First-principles data

- hexagonal CdS: r2SCAN+D3(BJ) formation energy -0.85 eV per atom; vs experimental value: formation enthalpy -162 kJ/mol (α (hexagonal), 298 K)
- Bi2GaInN8Sc4 (space group Cmmm): DFT (PBEsol) formation energy -0.70 eV per atom
- ordered In0.5Sc0.5N (space group C2/m): PET-MAD-S 1.6+D3(BJ) (machine-learned potential) formation energy -1.14 eV per atom
- AuInSe2 (space group P3m1): DFT (PBE) formation energy -0.27 eV per atom
- ordered CaSe0.25Te0.75 (space group P-4m2): PBE+D3 formation energy -1.50 eV per atom
- O4SiTi (space group Ima2): MACE-MPA-0 (machine-learned potential) formation energy -3.03 eV per atom
- ordered PbSn0.75Ge0.25 (space group P-43m): MACE-MPA-0 (machine-learned potential) formation energy 0.21 eV per atom
- NbO6TaTl2 (space group P4/mmm): DFT (PBE) (remark: doubtful: it includes the strain energy of another functional's geometry) formation energy -2.11 eV per atom